{"formula": "FeI₂ (iron(II) iodide)", "case": "2D form", "xc": "WC", "DOS near EF (about ±0.2 eV) [states/eV per atom]": 1.173, "spin polarisation of the electronic states near the Fermi level [%]": -99.99, "maximum atom-resolved spin moment [μB]": 3.456}
{"formula": "ZrWTe4", "sg": "Pc", "xc": "DFT (r2SCAN)", "calculated band gap [eV]": 0.00}
{"formula": "Sn₃C₂Ge", "sg": "I4̄m2", "case": "+1.5% uniaxial strain along [110], other dimensions held", "xc": "DFT (PBE)", "strain energy Es [meV per atom]": 1.639, "uniaxial stress σ (positive in tension) [GPa]": 2.000}
{"formula": "ZnMgO₂", "sg": "Pmma", "case": "+2% biaxial strain in the (100) plane, other dimensions held", "xc": "PBE+D3(BJ)", "calculated band gap [eV]": 1.39, "measured": "Mg0.5Zn0.5O (alloy): band gap 4.5 eV (film, metastable solid solution)"}
{"formula": "In₂Ca₂O₅", "sg": "Ima2", "case": "+0.5% biaxial strain in the (001) plane", "xc": "DFT (PBE)", "electron band mass [mₑ]": 0.33}
{"formula": "MoTe₂ (molybdenum ditelluride)", "case": "2D form", "xc": "HSE06@PBE", "ionisation energy [eV]": 4.92}
{"formula": "MoW₃S₂Se₆", "sg": "P3m1", "case": "+2.4% uniaxial strain along [11-20]", "xc": "GFN1-xTB (tight binding)", "volume per atom [A^3/atom]": 18.8}
{"formula": "Mo2S3Se", "sg": "P3m1", "case": "+1.2% uniaxial strain along [1-100]", "xc": "DFT (LDA)", "remark": "doubtful", "electron band mass [mₑ]": 0.58}
{"formula": "InCaNH₂", "sg": "P6̄m2", "case": "at 3 GPa", "xc": "rev-vdW-DF2", "lattice constant a [Å]": 3.496, "lattice parameter c [Å]": 8.204, "mass density [g cm⁻³]": 3.269, "mean nearest-neighbor separation [Å]": 2.163, "shortest bond length from Ca to its first coordination sphere [Å]": 2.307, "maximum distance from Ca to its first-shell neighbors [Å]": 2.307}
{"formula": "Zn₃CaO₄", "sg": "C2/m", "xc": "rigid-ion Morse (force field)", "remark": "without LO-TO splitting", "highest Γ-point phonon frequency [cm⁻¹]": 687}
{"formula": "HgGeSe₃", "case": "2D form", "xc": "DFT (PBEsol)", "DOS near EF (about ±0.2 eV) [states/eV per atom]": 0.502}
{"formula": "SnO (tin monoxide)", "case": "2D form", "xc": "SevenNet-l3i5 (machine-learned potential)", "remark": "without LO-TO splitting", "highest Γ-point phonon frequency [cm⁻¹]": 402}
{"formula": "GaAl₂Sb₂As", "sg": "P3m1", "xc": "DFT (PBEsol)", "E_form [eV per atom]": -0.16}
{"formula": "MgBr₂ (magnesium bromide)", "case": "2D form", "xc": "hybrid DFT (HSE06)", "calculated band gap [eV]": 6.11}
{"formula": "NaCl-type strontium oxide", "case": "at 2 GPa", "xc": "GW (G₀W₀@PBE)", "calculated band gap [eV]": 4.93, "measured": "SrO (Fm-3m) at ambient pressure: band gap 5.8 eV"}
{"formula": "Ga2ScN3", "sg": "P63mc", "xc": "DFT (PBE)", "stiffness matrix element C13 [GPa]": 96.18, "stiffness matrix element C33 [GPa]": 263.7, "stiffness matrix element C44 [GPa]": 51.46, "Poisson's ratio (Hill)": 0.306, "longitudinal acoustic velocity (polycrystalline average) [km/s]": 7.062, "transverse sound velocity vt of the polycrystalline aggregate [km/s]": 3.730}